When the (1 1 1) surface of In2SnS [I-42d] is calculated with r²SCAN+rVV10, the surface energy is 0.6 J/m². We ran r²SCAN on the (1 1 0) surface of Co4Ga3Ge [Im-3m] (no spin) and found that its surface energy is 1.1 J/m².